Computed values

Within transition-state theory on r2SCAN+rVV10, bis(ethylcyclopentadienyl)ruthenium adsorbed on a full inhibitor layer of butanethiol (bound by BuSH → C4H9S* + ½ H2; 5.3 per nm²) on W(110)-(2×1)-O (0.5 ML, threefold hollow sites) (A = 1.70 nm², P = 10 Pa) (remark: not checked against measurements; with estimated vibrations) is found to have a log10 of the equilibrium fractional coverage by the intact molecule, ignoring reactions (250 °C) of -8.9.
The reaction HfCl4 → HfCl3* + Cl* at a full inhibitor layer of 1,2,4-triazole (bound by triazole + OH* → C2H2N3* + H2O; 4.2 per nm²), less one molecule per cell, on amorphous HfO₂ with 6.7 OH/nm² (surface cell area 1.19 nm²) was studied in optB88-vdW//r2SCAN+rVV10 (remark: not checked against measurements; one patch of a glass that a learned potential made), where its reaction energy (from the separated reactants to the adsorbed products) equals -1.49 eV.
Tricarbonyl(trimethylenemethane)ruthenium adsorbed on a full inhibitor layer of pinacolborane (bound by HBpin → HBpin*; 2.2 per nm²), less one molecule per cell, on bare TiN(100) (1.78 nm² cell) was studied in r2SCAN+rVV10 (remark: its electronic state is in doubt; the inhibitors move aside, over an unknown barrier), where its shortest distance from the molecule's O to the surface's Ti equals 2.43 Å, its height of the precursor's Ru above the undisturbed layer's top heavy atom equals -0.3 Å and its net Bader charge of the adsorbed molecule equals -0.13 e.
The reaction RuCp2 → Ru(C5H5)* + C5H5* (RuCp2 = bis(cyclopentadienyl)ruthenium) on Ru(0001) with 1 ML of H in fcc hollow sites (surface cell area 1.01 nm²) was studied in optB88-vdW//r2SCAN+rVV10 (remark: r2SCAN+rVV10 missed its lab check on barriers; the saddle covers only part of the step; the saddle may be that of another motion), where its activation barrier (from the adsorbed state) equals 1.98 eV and its transition-state energy (relative to the separated reactants) equals 1.32 eV.
The reaction [C2H6N]* + Ru(EtCp)2 → EtCp* + [C2H6N]Ru(EtCp) (Ru(EtCp)2 = bis(ethylcyclopentadienyl)ruthenium) at a full inhibitor layer of (dimethylamino)trimethylsilane (bound by SiMe3(NMe2) → SiC3H9* + C2H6N*; 0.7 per nm²) on dried a-SiO₂ with strained, exposed Si sites and 1.4 free OH/nm² (surface cell area 1.45 nm²) was studied in rev-vdW-DF2//r2SCAN+rVV10 (remark: not checked against measurements; one patch of a glass that a learned potential made; the slab has a lower form), where its reaction energy (from the separated reactants to the adsorbed products) equals 2.12 eV and its reaction energy (from the separated reactants to the separated products) equals 2.95 eV.
MoO2Cl2 adsorbed on a full inhibitor layer of butanethiol (bound by BuSH → C4H9S* + ½ H2; 6.1 per nm²), less one molecule per cell, on Cu (111), bare (A = 1.48 nm², P = 10 Pa) was studied in transition-state theory on r2SCAN+rVV10 (remark: not checked against measurements; the inhibitors move aside, over an unknown barrier; with estimated vibrations), where its log10 of the equilibrium fractional coverage by the intact molecule, ignoring reactions (400 °C) equals -4.2.